Computed values

With GGA-PBEsol, we obtain for Sr2P2O5 in Immm (remark: doubtful: the gap is so narrow that the bands may be inverted) a me* of 1.51 m_e.
Calculations on monoclinic In2Te2ClBr in No. 8 with MS-PBEl yield a me* of 0.37 m_e.
With r2SCAN+D3(BJ), we obtain for monoclinic C5FeO5 in No. 15 a me* of 3.87 m_e.
With r²SCAN, we obtain for monoclinic cadmium mercury zinc telluride CdHgZn6Te8 in No. 8 a me* of 0.10 m_e.
Calculations on YGaBr6 in Fm-3m with LDA yield a me* of 0.21 m_e.
Calculations on MgZn2HgSe4 in I-4 with TM yield a me* of 0.11 m_e.
Calculations on monoclinic AuAsSe4 in No. 15 with LDA yield a me* of 0.61 m_e.
With rSCAN, we obtain for orthorhombic barium titanium oxide Ba3Ti2O7 in No. 44 (-3% biaxial strain in (010), no Poisson relaxation) a me* of 0.65 m_e.
Calculations on rhombohedral Al7PAs4Sb2 in No. 160 with HSE yield a me* of 0.34 m_e.
With r2SCAN+rVV10, we obtain for Si2H2Cl4 in P21/c (on the lattice of Ge2H2Cl4) (remark: doubtful) a me* of 1.78 m_e.
Calculations on Ag2CO3 in P21/m (+1.5% uniaxial strain along [100]) with BEEF-vdW yield a me* of 0.70 m_e.
With LDA, we obtain for monoclinic C3H3ClN2O3 in No. 11 a me* of 4.68 m_e.
Calculations on monoclinic AlNaSiO4 in No. 5 with LDA yield a me* of 0.49 m_e.
Calculations on rhombohedral SrB2S4 in No. 148 (+3% biaxial strain parallel to (0001)) with r²SCAN (remark: doubtful) yield a me* of 1.43 m_e.
Calculations on triclinic C6H2B2Cl2O4 in No. 2 (at 4 GPa) with r2SCAN+D3(BJ) yield a me* of 1.30 m_e.
Calculations on cubic MnKCl3 (-2% biaxial strain parallel to (111)) with r²SCAN (remark: doubtful) yield a me* of 5.77 m_e.